DFT-r2SCAN run on ordered In0.25Al0.75P0.5Sb0.5 [Cmm2], neutral aluminum-on-indium antisite, 32-atom cell, from the pure elements finished: E_f = -0.39 eV
DFT-PBEsol run on Fe5Al8 [I-43m], silver on the iron site (13-fold site), 1 in 10 finished: substitutional energy = 0.75 eV
DFT-r2SCAN run on La3Sb [Pm-3m] finished: cell length a = 5.003 Å, volumetric mass density = 7.143 g cm⁻³, mean NN distance = 3.537 Å, separation of the closest pair of atoms = 3.537 Å
DFT-PBEsol run on Ca3Ni2Ga3 [P21/m], hafnium on the calcium site (9-fold site), 1 in 12 finished: substitutional energy = 0.21 eV
optB88-vdW run on AuSnAs(11-20) [P3m1], 9.8 Å film finished: E_vac − E_F = 4.83 eV
DFT-r2SCAN run on SrSiAs2, film, in (110) orientation,, about 10 Å thick (on the ordered crystal's own axes), with Bi for the outermost As finished: EA = 3.44 eV
MACE-MPA-0 (machine-learned potential) run on Cd2In2O5 [R3m] finished: single-crystal elastic constant C44 = 23.86 GPa, Hill-averaged Poisson ratio = 0.396, longitudinal sound speed in the polycrystalline material = 4.853 km/s, transverse sound velocity v_t of the polycrystalline aggregate = 2.016 km/s, elastic-constant Debye temperature T_D = 273.2 K
DFT-HSE06 run on CsLuTe2 [R-3m] finished: formation energy per atom = -1.54 eV per atom
DFT-r2SCAN run on AuCoF6 [P-1], sheet, 3 layers finished: EA = 7.43 eV
DFT-r2SCAN run on FeSeS [P213], neutral selenium-on-sulfur antisite, 24-atom cell, from the pure elements finished: E_f = 0.49 eV
DFT-PBEsol run on Cs3GeF7 [P4/mbm], neutral cesium self-interstitial, 44-atom cell finished: calculated largest energy gap near the Fermi level = 2.924 eV, calculated occupied-unoccupied gap = 0.579 eV
HSEsol run on pašavaite (Pd3Pb2Te2), neutral palladium-site vacancy (9-fold site), 28-atom cell finished: density of states N(E) averaged over approximately E_F ± 0.4 eV = 0.263 states/eV per atom
DFT-HSE06 run on CaCu11Si [P-1], neutral silicon-on-copper antisite (next to 8 Cu and 2 Si), 26-atom cell, from the pure elements (remark: doubtful: it includes the strain energy of another functional's geometry) finished: E_f = 0.16 eV
SevenNet-0 (machine-learned potential) run on Sc14Hf14Ir19Pd2 [P1], far pair (remark: doubtful: the cells may differ in a second way, such as a distortion that only some of them made, so their differences needn't come from the stated change) finished: E_int of the pair (< 0 for attraction) = -0.087 eV
DFT-r2SCAN run on Ru2Al3(110) [I4/mmm], 4.3 Å film finished: E_vac − E_F = 4.63 eV
DFT-PBEsol run on TiVInC [P-3m1], neutral vanadium-site vacancy, 32-atom cell finished: density of states N(E) averaged over approximately E_F ± 0.4 eV = 0.471 states/eV per atom, electron spin polarization in an energy window around E_F = 0.39 %, total magnetization of the cell = 0.494 μ_B, maximum atom-resolved spin moment = 0.145 μ_B